Task: estimate the MS0 result for TiTaCoSi2 (I-4m2).
Answer: density of states within about 0.2 eV of the Fermi energy 0.599 states/eV per atom, near-EF spin polarization 22.51 % and maximum local spin moment 1.433 μB

Q: What does SevenNet-l3i5 (machine-learned potential) give for ordered Li0.5Na0.5BiTe2 (Cmmm)?
A: The E − E(P2/m ordering) is 85.84 meV per atom.

Q: What does AM05 give for Ca2B2SiO7 (P-421m) (under uniaxial strain of -1% in the [100] direction)?
A: The theoretical minimum direct energy gap is 6.099 eV.

Task: estimate the DFT (PBEsol) result for Al3NbO7 (Pnma).
Answer: V/N 12.6 A^3/atom

Q: What does DFT (PBEsol) give for CsBrF6 (R-3m) (under uniaxial strain of -3% in the [0001] direction)?
A: The strain energy per atom is 0.830 meV per atom and the σ_uniaxial (tensile > 0) is -0.461 GPa.

Q: What does rVV10 give for S2As2O9 (P21/c) (at 0.5 GPa) (remark: doubtful)?
A: The effective mass of electrons is 1.28 m₀.

Q: What does DFT (r2SCAN) give for InGa4P2N2Sb (Cm)?
A: The minimum first-shell distance around Sb is 2.581 Å and the longest center-to-vertex distance in the Sb coordination polyhedron is 2.608 Å.

Q: What does mBEEF give for Ti2TaAl3 (Cmmm)?
A: The V/N is 15.9 A^3/atom.